We ran r²SCAN+rVV10 on Si on Bi's site in BiSbTe3 [P2/m] (an ordered alloy) and found that its d_NN(Si–Te) at q = +1 is 2.56 Å, its off-center displacement of Si (charge state +1) is 0.70 Å, its d_NN(Si–Te) at q = -1 is 2.78 Å and its off-center displacement of Si (charge state -1) is 0.01 Å.